compound & system & theory & remark & energy of molecular adsorption, with negative values meaning bound [eV] \\
\hline
clean W(110) surface & MoOCl4 adsorbed on a full inhibitor layer of trimethoxy(propyl)silane (bound by Si(nPr)(OMe)3 → SiC5H13O2* + CH2O* + ½ H2; 2.0 per nm²), simulation cell cross-section 1.48 nm² & optB88-vdW//r2SCAN+rVV10 & not checked against measurements; the adsorbed precursor is ionized, so this holds only at about one per cell & -2.80 \\
clean Mo(110) surface & tetrakis(dimethylamido)hafnium adsorbed, simulation cell cross-section 1.12 nm² & r2SCAN+rVV10 & - & -3.72 \\
clean Cu(111) surface & isopropoxodimethylaluminium adsorbed on a full inhibitor layer of acetic acid (bound by AcOH → C2H3O2* + ½ H2; 6.7 per nm²), less one molecule per cell,, simulation cell cross-section 1.48 nm² & r2SCAN+rVV10 & not checked against measurements & -1.37 \\
methyl-terminated amorphous SiO2 with residual OH (2.8 Si-CH3 and 1.4 OH per nm²), a model of SiOCH & aniline adsorbed, simulation cell cross-section 1.45 nm² & ωB97M-V//r2SCAN+rVV10 & not checked against measurements; one patch of a glass that a learned potential made; the slab may have a lower form & -0.98 \\
amorphous HfO2 with 6.7 OH/nm² & tetrakis(dimethylamido)hafnium adsorbed on a full inhibitor layer of ethanethiol (bound by EtSH + OH* → C2H5S* + H2O; 3.3 per nm²), simulation cell cross-section 1.19 nm² & HSE06-D3(BJ)//r2SCAN+rVV10 & not checked against measurements; one patch of a glass that a learned potential made & -0.93 \\
amorphous Si3N4 with 4.3 NH2 and 4.3 NH per nm² & Mo(CO)6 adsorbed on a full inhibitor layer of methanesulfonic acid (bound by MeSO3H + NH2* → CH3SO3* + NH3; 3.4 per nm²), 1.16 nm² cell & ωB97M-V//r2SCAN+rVV10 & not checked against measurements; one patch of a glass that a learned potential made; the slab has a lower form & -0.73 \\
clean Ru(0001) surface & HfCl4 adsorbed on a full inhibitor layer of benzaldehyde (bound by benzaldehyde → C7H5O* + ½ H2; 2.5 per nm²), less one molecule per cell,, simulation cell cross-section 1.57 nm² & rev-vdW-DF2//r2SCAN+rVV10 & not checked against measurements & -1.28 \\
amorphous Al2O3 with 7.2 OH/nm² & Mo(CO)6 adsorbed on a full inhibitor layer of 1-octanethiol (bound by OctSH + OH* → C8H17S* + H2O; 4.5 per nm²), less one molecule per cell,, simulation cell cross-section 1.11 nm² & rev-vdW-DF2//r2SCAN+rVV10 & not checked against measurements; one patch of a glass that a learned potential made; the slab has a lower form & -0.39 \\
a-MoO3 with 4.1 OH/nm² (Mo native oxide model) & butanethiol adsorbed, simulation cell cross-section 1.46 nm² & r2SCAN+rVV10 & not checked against measurements; one patch of a glass that a learned potential made & -0.90 \\
clean TiN(100) surface & tricarbonyl(trimethylenemethane)ruthenium adsorbed on a full inhibitor layer of aniline (bound by aniline → C6H6N* + ½ H2; 4.5 per nm²), less one molecule per cell,, simulation cell cross-section 1.78 nm² & r2SCAN+rVV10 & not checked against measurements & -0.44 \\
amorphous TiO2 with 4.1 OH/nm² & HfCl4 adsorbed, simulation cell cross-section 1.46 nm² & r2SCAN+rVV10 & not checked against measurements; one patch of a glass that a learned potential made & -2.11 \\
unpassivated, adsorbate-free p(2x2) Ge(100) with asymmetric surface dimers & PH3 adsorbed, simulation cell cross-section 1.28 nm² & HSE06-D3(BJ)//r2SCAN+rVV10 & not checked against measurements & -1.13 \\